{"formula": "CsRbPtCl6", "sg": "No. 216", "case": "at 1.5 GPa", "xc": "HSE06@PBE", "calculated direct band gap [eV]": 3.182}
{"formula": "ordered Ge0.125Si0.875", "sg": "No. 8", "case": "at 0.5 GPa", "xc": "HSE", "calculated direct band gap [eV]": 1.545}
{"formula": "ordered Ge0.5Si0.5O2", "sg": "No. 4", "xc": "HSEsol", "calculated direct band gap [eV]": 5.873}
{"formula": "low-temperature lithium arsenate", "xc": "HSEsol", "calculated direct band gap [eV]": 6.446}